First-principles data

ZrSSe (No. 10), neutral point defect v$_{\mathrm{Zr}}$ (next to 2 S and 4 Se), 24-atom cell, from the pure elements / HSE06+D3(BJ) (remark: doubtful: it includes the strain energy of another functional's geometry) / defect formation energy 7.64 eV
AsTe$_{2}$ (No. 12), point defect Cl$_{\mathrm{Te}}$ (3-fold site), 1 in 24 / MACE-MPA-0 (machine-learned potential) / substitution energy -0.86 eV
MgY3Ir3Zn2 (Amm2) / HSE06 hybrid DFT (remark: doubtful: it includes the strain energy of another functional's geometry) / energy of formation -0.74 eV per atom
PbSbO$_{2}$I, slab model of the (110) surface, about 11 Å thick (on the ordered crystal's own axes), with Cl for the outermost I / r2SCAN meta-GGA / electron affinity 3.13 eV
ordered PtSe$_{1.5}$Te$_{0.5}$ (No. 12), point defect Sb$_{\mathrm{Pt}}$ (next to 5 Se and 1 Te), 1 in 12 / r2SCAN+rVV10 / lattice constant a 12.57 Å / lattice constant b 3.825 Å / lattice constant c 12.58 Å / mean distance from the doped site to its 6 nearest neighbours 2.769 Å / change in volume per atom 2.751 %
Zr$_{2}$PdAl (No. 123) / r2SCAN meta-GGA / volume 18.6 Å³ per atom
TiPdGe (P-62m), Pb substituting for Ge (next to 6 Pd and 3 Ti), 11.1% Pb / r2SCAN meta-GGA (remark: doubtful: the average over energy may be far from the value at the Fermi level itself, and can even change the other way) / density of states within about 0.4 eV of the Fermi level 0.585 states/eV per atom
(100)-oriented NpPd$_{2}$Ge$_{2}$ surface (No. 139), 8.2 Å film / DFT-LDA / net moment 0.85 μB per atom